{"formula": "4H-SiC–amorphous Be0.7Ta0.3O1.45 interface", "xc": "dielectric-dependent PBE0", "remark": "a learned potential made the glass", "calculated Eg (insulator) [eV]": 6.505}
{"formula": "gallium nitride–amorphous Hf0.5Si0.5O1.71N0.19 interface", "xc": "dielectric-dependent PBE0", "remark": "a learned potential made the glass", "calculated Eg (insulator) [eV]": 6.349}
{"formula": "gallium nitride–amorphous La0.7Ti0.3ON0.43 interface", "xc": "dielectric-dependent PBE0", "remark": "a learned potential made the glass", "calculated Eg (insulator) [eV]": 3.603}
{"formula": "amorphous AlPrO3 on GaN", "xc": "dielectric-dependent PBE0", "remark": "a learned potential made the glass; 4f levels left out", "calculated Eg (insulator) [eV]": 5.971}